Calculated properties

Co4Pt4Ni5Rh (space group Pm) by SevenNet-l3i5 (machine-learned potential) => transverse acoustic velocity v_T in polycrystalline form 2.273 km s⁻¹, Debye temperature derived from elastic moduli 325.6 K
VNiGa (space group P63/mmc), (11-20) surface, 8.2 Å film by PBEsol => density of states N(E) averaged over approximately E_F ± 0.2 eV 0.802 states/eV per atom
PdPtGe (space group I-4m2), (100) surface, 7.9 Å film by r2SCAN => surface energy 1.32 J m-2
MgZrTa2O8 (space group P2), point defect F_O (site 2 of 4), on 1 of 16 sublattice sites by r2SCAN => total spin magnetic moment of the cell 1 μB
MgAg6Al (space group P4/mmm) by HISS => density of states N(E) averaged over approximately E_F ± 0.4 eV 0.233 states/eV per atom
LiInMn4Rh6 (space group I4/mmm) by PET-OMat-S (machine-learned potential) => heat of formation -0.25 eV per atom
Co2B (space group I4/mcm), vanadium incorporated on the cobalt sublattice, 6.25% V doping by vdW-DF-cx => density of states N(E) averaged over approximately E_F ± 0.4 eV 1.079 states/eV per atom, spin polarisation in the vicinity of the Fermi level -38.34 %, total spin magnetic moment of the cell 12.05 μB, largest atomic spin magnetic moment 1.136 μB
Zr3C2Sn MAX phase, point defect Hf_Zr (3-fold site), on 1 of 18 sublattice sites by r2SCAN => energy of substitution 0.06 eV